Crystal; Symmetry; System; Theory; Remark; Result; expt.
wurtzite zinc sulfide; P63mc; ε_biax = +1% in the (10-10) plane; M06-2X; -; calculated direct band gap 6.021 eV; unstrained ZnS (2H, P63mc): band gap 3.91 eV (2 K, gap at Gamma)
CsCuSe; Cmcm; ε = +2.4% along [100], all other strain components zero; optPBE-vdW; -; calculated direct band gap 1.594 eV; -
ordered Mg0.5Hg0.5O; R-3m; -; HSE06; -; "calculated direct band gap 3.757 eV; harmonic average of the effective mass of holes over crystal directions 1.300 m₀; Hill shear modulus 30.66 GPa; VRH Young's modulus 83.65 GPa; elastic constant C11 147.3 GPa; elastic constant C12 46.56 GPa"; -
MgZn2N2; P-3m1; +2% biaxial strain in the (0001) plane, other dimensions held; vdW-DF3-opt1; -; calculated direct band gap 0.185 eV; -
3R-tungsten disulfide; -; +6.75% shear deformation between [11-20] and [0001]; DD-RSH-CAM; -; calculated direct band gap 2.479 eV; unstrained WS2 (3R, R3m): smallest direct gap 2.06 eV (77 K, A exciton transition energy, exciton binding not added)
CuInAl3GaO8; R3m; -1.5% biaxial strain in the (0001) plane; M06; -; calculated direct band gap 2.353 eV; -
cinnabar-type mercury selenide; -; ε_biax = +3% in the (11-20) plane; PBEsol+D3(BJ); -; calculated direct band gap 0.465 eV; unstrained HgSe (F-43m): band gap 0.0 eV (zero-gap material)
ordered CdS0.25Se0.75; R3m; ε_biax = -2% in the (0001) plane; TASK; -; calculated direct band gap 1.969 eV; -
MgZnSe2; P-4m2; -; PBEsol+D3(BJ); -; calculated direct band gap 1.872 eV; -
ordered Ge0.375Si0.625; I-42m; -; r²SCAN; -; calculated direct band gap 0.831 eV; -
Sr2AuP; R-3m; -; PBEsol+D3; doubtful: it relaxed to a cell whose proportions differ from the given one's by over 8%; calculated direct band gap 0.553 eV; -
GaB3As2PSb; Cm; -; HSE12s; -; "calculated direct band gap 0.405 eV; harmonic average of the effective mass of holes over crystal directions 0.221 m₀"; -
Pb3Sn2S3Se2; R3m; under an applied pressure of 1 GPa; rSCAN; -; calculated direct band gap 0.146 eV; -
AgCdSbO4; I-4; -; HSE06; -; calculated direct band gap 1.901 eV; -
ordered Sc0.75Ga0.25N; Pmmm; +2.4% biaxial (010) strain at constant perpendicular cell length; vdW-DF-cx; -; calculated direct band gap 0.518 eV; -
Cs2AuScH6; Cm; -; rev-vdW-DF2; -; calculated direct band gap 2.208 eV; -